Calculated properties

Q: What does r²SCAN+rVV10 give for a-C:H (30 at.% H, density 2.146 g/cm³) (remark: a learned potential made the glass; this method failed its lab check; its conductivities tend to be low)?
A: The Allen-Feldman thermal conductivity at 600 K is 1.97 W/m·K.

Task: estimate the r²SCAN+rVV10 result for a-Zr<sub>15.8</sub>Ti<sub>10.4</sub>W<sub>5.4</sub>O<sub>68.5</sub> (remark: a learned potential made the glass; this method failed its lab check; its conductivities tend to be low).
Answer: Allen-Feldman thermal conductivity at 100 K 0.446 W/m·K, Allen-Feldman thermal conductivity at 150 K 0.634 W/m·K, Allen-Feldman thermal conductivity at 200 K 0.770 W/m·K, Allen-Feldman thermal conductivity at 250 K 0.869 W/m·K, Allen-Feldman thermal conductivity at 400 K 1.03 W/m·K and Allen-Feldman thermal conductivity at 500 K 1.08 W/m·K

Task: estimate the r²SCAN+rVV10 result for a-Nb<sub>12.8</sub>Ta<sub>8.9</sub>Ti<sub>8</sub>O<sub>70.3</sub> (remark: a learned potential made the glass; this method failed its lab check; its conductivities tend to be low).
Answer: Allen-Feldman thermal conductivity at 600 K 0.900 W/m·K

Task: estimate the r²SCAN+rVV10 result for a-Si<sub>29.6</sub>Ba<sub>11.5</sub>O<sub>35.3</sub>N<sub>23.6</sub> (remark: a learned potential made the glass; this method failed its lab check; its conductivities tend to be low).
Answer: Allen-Feldman thermal conductivity at 600 K 0.834 W/m·K

Q: What does r²SCAN+rVV10 give for amorphous As26Ge14S60 (remark: a learned potential made the glass; this method failed its lab check; its conductivities tend to be low)?
A: The Allen-Feldman thermal conductivity at 100 K is 0.154 W/m·K, the Allen-Feldman thermal conductivity at 150 K is 0.172 W/m·K, the Allen-Feldman thermal conductivity at 200 K is 0.182 W/m·K, the Allen-Feldman thermal conductivity at 250 K is 0.188 W/m·K, the Allen-Feldman thermal conductivity at 400 K is 0.195 W/m·K and the Allen-Feldman thermal conductivity at 500 K is 0.197 W/m·K.

Q: What does r²SCAN+rVV10 give for a-Si<sub>21.6</sub>Mg<sub>14.7</sub>Al<sub>2.3</sub>O<sub>61.4</sub> (remark: a learned potential made the glass; this method failed its lab check; its conductivities tend to be low)?
A: The Allen-Feldman thermal conductivity at 600 K is 1.26 W/m·K.

Q: What does r²SCAN+rVV10 give for a-Hf<sub>19.8</sub>Al<sub>16.2</sub>O<sub>64</sub> (remark: a learned potential made the glass; this method failed its lab check; its conductivities tend to be low)?
A: The Allen-Feldman thermal conductivity at 100 K is 0.378 W/m·K, the Allen-Feldman thermal conductivity at 150 K is 0.559 W/m·K, the Allen-Feldman thermal conductivity at 200 K is 0.705 W/m·K, the Allen-Feldman thermal conductivity at 250 K is 0.815 W/m·K, the Allen-Feldman thermal conductivity at 400 K is 1.00 W/m·K and the Allen-Feldman thermal conductivity at 500 K is 1.06 W/m·K.

Q: What does r²SCAN+rVV10 give for a-Si<sub>0.125</sub>C<sub>0.787</sub>N<sub>0.088</sub>:H (20 at.% H, density 2.733 g/cm³) (remark: a learned potential made the glass; the glass is under strong stress; this method failed its lab check; its conductivities tend to be low)?
A: The Allen-Feldman thermal conductivity at 100 K is 0.417 W/m·K, the Allen-Feldman thermal conductivity at 150 K is 0.731 W/m·K, the Allen-Feldman thermal conductivity at 200 K is 1.01 W/m·K, the Allen-Feldman thermal conductivity at 250 K is 1.25 W/m·K, the Allen-Feldman thermal conductivity at 400 K is 1.72 W/m·K and the Allen-Feldman thermal conductivity at 500 K is 1.90 W/m·K.

Task: estimate the r²SCAN+rVV10 result for amorphous Hf50Zr34Al16 oxynitride with 23% N (remark: a learned potential made the glass; this method failed its lab check; its conductivities tend to be low).
Answer: Allen-Feldman thermal conductivity at 600 K 1.01 W/m·K

Task: estimate the r²SCAN+rVV10 result for a-Si<sub>26.4</sub>Al<sub>14.8</sub>O<sub>26.5</sub>N<sub>32.3</sub> (remark: a learned potential made the glass; this method failed its lab check; its conductivities tend to be low).
Answer: Allen-Feldman thermal conductivity at 100 K 0.496 W/m·K, Allen-Feldman thermal conductivity at 150 K 0.789 W/m·K, Allen-Feldman thermal conductivity at 200 K 1.01 W/m·K, Allen-Feldman thermal conductivity at 250 K 1.18 W/m·K, Allen-Feldman thermal conductivity at 400 K 1.47 W/m·K and Allen-Feldman thermal conductivity at 500 K 1.57 W/m·K

Q: What does r²SCAN+rVV10 give for a-Ti<sub>17</sub>La<sub>12.4</sub>Hf<sub>6</sub>O<sub>64.6</sub> (remark: a learned potential made the glass; this method failed its lab check; its conductivities tend to be low)?
A: The Allen-Feldman thermal conductivity at 100 K is 0.393 W/m·K, the Allen-Feldman thermal conductivity at 150 K is 0.551 W/m·K, the Allen-Feldman thermal conductivity at 200 K is 0.669 W/m·K, the Allen-Feldman thermal conductivity at 250 K is 0.756 W/m·K, the Allen-Feldman thermal conductivity at 400 K is 0.896 W/m·K and the Allen-Feldman thermal conductivity at 500 K is 0.939 W/m·K.

Q: What does r²SCAN+rVV10 give for amorphous Si/Al-doped HfO<sub>2</sub> (17 cation % Si and 7 cation % Al) (remark: a learned potential made the glass; this method failed its lab check; its conductivities tend to be low)?
A: The Allen-Feldman thermal conductivity at 100 K is 0.370 W/m·K, the Allen-Feldman thermal conductivity at 150 K is 0.508 W/m·K, the Allen-Feldman thermal conductivity at 200 K is 0.613 W/m·K, the Allen-Feldman thermal conductivity at 250 K is 0.692 W/m·K, the Allen-Feldman thermal conductivity at 400 K is 0.823 W/m·K and the Allen-Feldman thermal conductivity at 500 K is 0.866 W/m·K.

Task: estimate the r²SCAN+rVV10 result for a-Si<sub>20.8</sub>Ca<sub>5.7</sub>Ti<sub>5.4</sub>Al<sub>3.9</sub>O<sub>64.1</sub> (remark: a learned potential made the glass; this method failed its lab check; its conductivities tend to be low).
Answer: Allen-Feldman thermal conductivity at 100 K 0.445 W/m·K, Allen-Feldman thermal conductivity at 150 K 0.617 W/m·K, Allen-Feldman thermal conductivity at 200 K 0.734 W/m·K, Allen-Feldman thermal conductivity at 250 K 0.817 W/m·K, Allen-Feldman thermal conductivity at 400 K 0.962 W/m·K and Allen-Feldman thermal conductivity at 500 K 1.01 W/m·K

Q: What does r²SCAN+rVV10 give for a-Si<sub>24.8</sub>Ba<sub>6.6</sub>P<sub>3.5</sub>O<sub>65</sub> (remark: a learned potential made the glass; this method failed its lab check; its conductivities tend to be low)?
A: The Allen-Feldman thermal conductivity at 100 K is 0.353 W/m·K, the Allen-Feldman thermal conductivity at 150 K is 0.474 W/m·K, the Allen-Feldman thermal conductivity at 200 K is 0.560 W/m·K, the Allen-Feldman thermal conductivity at 250 K is 0.624 W/m·K, the Allen-Feldman thermal conductivity at 400 K is 0.742 W/m·K and the Allen-Feldman thermal conductivity at 500 K is 0.786 W/m·K.

Q: What does r²SCAN+rVV10 give for amorphous La50Zr50 oxynitride with 25% N (remark: a learned potential made the glass; this method failed its lab check; its conductivities tend to be low)?
A: The Allen-Feldman thermal conductivity at 600 K is 0.875 W/m·K.

Task: estimate the r²SCAN+rVV10 result for a-Zr<sub>21.4</sub>La<sub>14.3</sub>O<sub>64.3</sub> (remark: a learned potential made the glass; this method failed its lab check; its conductivities tend to be low).
Answer: Allen-Feldman thermal conductivity at 100 K 0.438 W/m·K, Allen-Feldman thermal conductivity at 150 K 0.601 W/m·K, Allen-Feldman thermal conductivity at 200 K 0.713 W/m·K, Allen-Feldman thermal conductivity at 250 K 0.788 W/m·K, Allen-Feldman thermal conductivity at 400 K 0.902 W/m·K and Allen-Feldman thermal conductivity at 500 K 0.935 W/m·K

Q: What does r²SCAN+rVV10 give for amorphous germanium-selenium-sulfur (48 at.% Ge, 32 at.% Se and 20 at.% S) (remark: a learned potential made the glass; this method failed its lab check; its conductivities tend to be low)?
A: The Allen-Feldman thermal conductivity at 600 K is 0.212 W/m·K.

Task: estimate the r²SCAN+rVV10 result for a-(Ti<sub>0.65</sub>Zr<sub>0.35</sub>)O<sub>2</sub> (remark: a learned potential made the glass; this method failed its lab check; its conductivities tend to be low).
Answer: Allen-Feldman thermal conductivity at 100 K 0.505 W/m·K, Allen-Feldman thermal conductivity at 150 K 0.744 W/m·K, Allen-Feldman thermal conductivity at 200 K 0.919 W/m·K, Allen-Feldman thermal conductivity at 250 K 1.04 W/m·K, Allen-Feldman thermal conductivity at 400 K 1.24 W/m·K and Allen-Feldman thermal conductivity at 500 K 1.31 W/m·K

Task: estimate the r²SCAN+rVV10 result for amorphous germanium-antimony-selenium-sulfur (27 at.% Ge, 25 at.% Sb, 24 at.% Se and 24 at.% S) (remark: a learned potential made the glass; this method failed its lab check; its conductivities tend to be low).
Answer: Allen-Feldman thermal conductivity at 100 K 0.150 W/m·K, Allen-Feldman thermal conductivity at 150 K 0.160 W/m·K, Allen-Feldman thermal conductivity at 200 K 0.164 W/m·K, Allen-Feldman thermal conductivity at 250 K 0.167 W/m·K, Allen-Feldman thermal conductivity at 400 K 0.170 W/m·K and Allen-Feldman thermal conductivity at 500 K 0.170 W/m·K

Task: estimate the r²SCAN+rVV10 result for amorphous In60Zn40 oxide (remark: a learned potential made the glass; this method failed its lab check; its conductivities tend to be low).
Answer: Allen-Feldman thermal conductivity at 600 K 0.863 W/m·K

Task: estimate the r²SCAN+rVV10 result for amorphous Nb33Al29Ti20Ge18 oxide (remark: a learned potential made the glass; this method failed its lab check; its conductivities tend to be low).
Answer: Allen-Feldman thermal conductivity at 600 K 1.09 W/m·K

Task: estimate the r²SCAN+rVV10 result for amorphous Al-doped SiO<sub>2</sub> (5 cation % Al) (remark: a learned potential made the glass; the cells have voids; this method failed its lab check; its conductivities tend to be low).
Answer: Allen-Feldman thermal conductivity at 600 K 1.11 W/m·K

Q: What does r²SCAN+rVV10 give for amorphous tin-germanium-silicon-tellurium (13 at.% Sn, 13 at.% Ge, 11 at.% Si and 63 at.% Te) (remark: a learned potential made the glass; this method failed its lab check; its conductivities tend to be low)?
A: The Allen-Feldman thermal conductivity at 600 K is 0.134 W/m·K.

Task: estimate the r²SCAN+rVV10 result for amorphous germanium-arsenic-selenium (29 at.% Ge, 30 at.% As and 41 at.% Se) (remark: a learned potential made the glass; this method failed its lab check; its conductivities tend to be low).
Answer: Allen-Feldman thermal conductivity at 600 K 0.174 W/m·K

Task: estimate the r²SCAN+rVV10 result for an amorphous solid of 10.0% Ga, 15.0% Ge, 75.0% Se by atoms (remark: a learned potential made the glass; this method failed its lab check; its conductivities tend to be low).
Answer: Allen-Feldman thermal conductivity at 600 K 0.140 W/m·K

Task: estimate the r²SCAN+rVV10 result for amorphous Hf56La44 oxynitride with 24% N (remark: a learned potential made the glass; this method failed its lab check; its conductivities tend to be low).
Answer: Allen-Feldman thermal conductivity at 100 K 0.408 W/m·K, Allen-Feldman thermal conductivity at 150 K 0.542 W/m·K, Allen-Feldman thermal conductivity at 200 K 0.637 W/m·K, Allen-Feldman thermal conductivity at 250 K 0.703 W/m·K, Allen-Feldman thermal conductivity at 400 K 0.804 W/m·K and Allen-Feldman thermal conductivity at 500 K 0.834 W/m·K

Q: What does r²SCAN+rVV10 give for amorphous tin zinc tungsten oxide (Sn0.65Zn0.22W0.13O1.91) (remark: a learned potential made the glass; this method failed its lab check; its conductivities tend to be low)?
A: The Allen-Feldman thermal conductivity at 100 K is 0.408 W/m·K, the Allen-Feldman thermal conductivity at 150 K is 0.541 W/m·K, the Allen-Feldman thermal conductivity at 200 K is 0.633 W/m·K, the Allen-Feldman thermal conductivity at 250 K is 0.697 W/m·K, the Allen-Feldman thermal conductivity at 400 K is 0.799 W/m·K and the Allen-Feldman thermal conductivity at 500 K is 0.830 W/m·K.

Task: estimate the r²SCAN+rVV10 result for amorphous germanium-arsenic-antimony-tellurium (29 at.% Ge, 22 at.% As, 19 at.% Sb and 30 at.% Te) (remark: a learned potential made the glass; this method failed its lab check; its conductivities tend to be low).
Answer: Allen-Feldman thermal conductivity at 100 K 0.149 W/m·K, Allen-Feldman thermal conductivity at 150 K 0.156 W/m·K, Allen-Feldman thermal conductivity at 200 K 0.159 W/m·K, Allen-Feldman thermal conductivity at 250 K 0.160 W/m·K, Allen-Feldman thermal conductivity at 400 K 0.162 W/m·K and Allen-Feldman thermal conductivity at 500 K 0.162 W/m·K

Q: What does r²SCAN+rVV10 give for amorphous silicon-arsenic-selenium (45 at.% Si, 25 at.% As and 30 at.% Se) (remark: a learned potential made the glass; this method failed its lab check; its conductivities tend to be low)?
A: The Allen-Feldman thermal conductivity at 100 K is 0.177 W/m·K, the Allen-Feldman thermal conductivity at 150 K is 0.198 W/m·K, the Allen-Feldman thermal conductivity at 200 K is 0.209 W/m·K, the Allen-Feldman thermal conductivity at 250 K is 0.216 W/m·K, the Allen-Feldman thermal conductivity at 400 K is 0.224 W/m·K and the Allen-Feldman thermal conductivity at 500 K is 0.226 W/m·K.

Task: estimate the r²SCAN+rVV10 result for amorphous Si38Al37Ca25 oxide (remark: a learned potential made the glass; this method failed its lab check; its conductivities tend to be low).
Answer: Allen-Feldman thermal conductivity at 600 K 1.13 W/m·K

Q: What does r²SCAN+rVV10 give for a-Si<sub>0.311</sub>C<sub>0.27</sub>N<sub>0.419</sub>:H (26 at.% H, density 2.621 g/cm³) (remark: a learned potential made the glass; this method failed its lab check; its conductivities tend to be low)?
A: The Allen-Feldman thermal conductivity at 100 K is 0.442 W/m·K, the Allen-Feldman thermal conductivity at 150 K is 0.710 W/m·K, the Allen-Feldman thermal conductivity at 200 K is 0.915 W/m·K, the Allen-Feldman thermal conductivity at 250 K is 1.07 W/m·K, the Allen-Feldman thermal conductivity at 400 K is 1.32 W/m·K and the Allen-Feldman thermal conductivity at 500 K is 1.41 W/m·K.

Task: estimate the r²SCAN+rVV10 result for amorphous B/Li/Si-doped Al<sub>2</sub>O<sub>3</sub> (10 cation % B, 7 cation % Li and 5 cation % Si) (remark: a learned potential made the glass; this method failed its lab check; its conductivities tend to be low).
Answer: Allen-Feldman thermal conductivity at 600 K 1.63 W/m·K